{"compound": "Si(100)-(2×1) surface with every surface dimer terminated by one H per atom", "system": "etch step H2O2(g) → H2O (near the surface, with no covalent bond to it) + O (on its neighbour Si and the site's own Si), with the surface's Si-Si (the named bond) parted (the first reaction of H2O2 near the Si-Si back bond of (*Si)2SiF2; once the site has reacted with 1 HF), A = 1.18 nm² per surface cell", "method": "HSE06-D3(BJ)//r2SCAN+rVV10 with a ωB97M-V cluster correction", "remark": "not checked against measurements", "reactant adsorption energy before reaction (negative means binding) [eV]": -0.30, "reaction energy referenced to the separated reactants [eV]": -5.73}
{"compound": "alpha-cristobalite SiO2 (101) surface bearing 4.9 F per square nanometre", "system": "ligand transfer F* + SiCl2(CH3)2 → Cl* + SiFCl(CH3)2, which hands Cl to a top Si atom (originally bonded to 3 O and 1 F), A = 1.63 nm² per surface cell", "method": "rev-vdW-DF2//r2SCAN+rVV10", "remark": "not checked against measurements", "reactant adsorption energy before reaction (negative means binding) [eV]": -0.34, "reaction energy ΔE = E(separated products) − E(separated reactants) [eV]": 0.05, "reaction energy before product desorption, relative to the separated reactants [eV]": -0.20, "E_des of the gaseous product [eV]": 0.25}
{"compound": "Cl-terminated Si0.5Ge0.5(100)-(2×1) with one Cl per dimer atom", "system": "etch step (*Ge)(*Si)GeCl2 + HCl(g) → (*Si)GeCl3 + *GeH (HCl breaking the Ge-Ge back bond; once the site has reacted with 1 HCl), at the Ge that starts bonded to Cl at 2.17, Cl at 2.18, Si at 2.41 and Ge at 2.45 Å, whose 2.45 Å bond breaks, 1.22 nm² cell", "method": "rev-vdW-DF2//r2SCAN+rVV10", "remark": "not checked against measurements; includes the strain of a crowded layer; one random arrangement of the alloy", "E_ads of the reactant (negative if bound) [eV]": -0.18, "ΔE_rxn from isolated reactants to product [eV]": 0.06}
{"compound": "Ge(111)-H surface", "system": "reaction AsH3(g) + H* → AsH2* + H2(g) (exchange with a surface group; the two bonds swap partners) at a surface Ge atom, lateral cell area of 1.25 nm²", "method": "HSE06-D3(BJ)//r2SCAN+rVV10 with a ωB97M-V cluster correction", "remark": "not checked against measurements", "reactant adsorption energy (negative if bound) [eV]": -0.21, "net reaction energy including product desorption, from separated reactants to separated products [eV]": -0.55, "reaction energy ΔE, separated reactants → adsorbed products (before desorption) [eV]": -0.60, "product desorption energy [eV]": 0.04}
{"compound": "β-Si3N4(0001) with 6.0 NH2 and 6.0 NH per nm²", "system": "etch step (*N)2(*NH)Si(NH2) + FNO(g) → (*N)2(*NH)SiF + NH2(NO)(g) (FNO replacing NH2), 1.50 nm² cell", "method": "HSE06-D3(BJ)//r2SCAN+rVV10 with a CCSD(T) cluster correction", "remark": "not checked against measurements", "reactant adsorption energy before reaction (negative means binding) [eV]": -0.11, "reaction energy ΔE = E(separated products) − E(separated reactants) [eV]": -1.57, "reaction energy before product desorption, relative to the separated reactants [eV]": -2.08, "E_des of the gaseous product [eV]": 0.52}
{"compound": "hydroxylated ZnO (wurtzite) (0001), 5.6 bridging OH/nm^2", "system": "reaction O-H* + GaMe3 → O-GaMe2* + CH4 (first ligand exchange), lateral cell area of 1.08 nm²", "method": "RPBE//r2SCAN+rVV10", "remark": "not checked against measurements; a more strongly bound state lies off this path; the polar slab has an unscreened field", "reactant adsorption energy (negative if bound) [eV]": -0.13}